Q: What does HSE06 give for Rb2Au2SeTe(010) surface (space group Amm2) (14.0 Å thick film)?
A: The ⟨dNN⟩ is 2.817 Å, the separation of the film's two opposite outermost atomic planes is 11.66 Å and the separation of the closest pair of atoms is 2.440 Å.

Task: estimate the PBEsol+U result for NaFeO6I(11-20) surface (space group P312) (10.0 Å thick film).
Answer: ionization potential (IP) 6.55 eV

Q: What does HSE12s give for Ru4Rh3 (space group P63/m)?
A: The density of states within about 0.4 eV of the Fermi energy is 0.827 states/eV per atom.

Task: estimate the GAM result for YP5(001) surface (space group P21/m) (10.3 Å thick film).
Answer: computed VBM–CBM gap 0.00 eV